We ran ωB97M-V//ωB97X-D3(BJ) on the gas-phase dissociative electron attachment e⁻ + RhCp(CO)(CNMe) → Rh(CO)(CNMe)⁻ + Cp (CNMe: methyl isocyanide) (remark: not checked against measurements) and found that its minimum energy thermochemically required for the reaction at 0 K is 2.36 eV.
We ran ωB97M-V//ωB97X-D3(BJ) on the gas-phase DI process e⁻ + V(SH)₃ → 2e⁻ + V(SH)₂⁺ + SH (remark: not checked against measurements) and found that its minimum energy thermochemically required for the reaction at 0 K is 10.83 eV.
When the gas-phase dissociative ionization e⁻ + Ru(CO)4(SMe2) → Ru(CO)4 + Me2S⁺ + 2 e⁻ is calculated with ωB97M-V//ωB97X-D3(BJ) (remark: not checked against measurements), the minimum energy thermochemically required for the reaction at 0 K is 9.63 eV.
We ran r2SCAN-D4//ωB97X-D3(BJ) on the gas-phase dissociative ionization e⁻ + PhEt → C8H9⁺ (SMILES C[CH]c1ccccc1) + H + 2 e⁻ (parent molecule: ethylbenzene) and found that its minimum energy thermochemically required for the reaction at 0 K is 10.28 eV.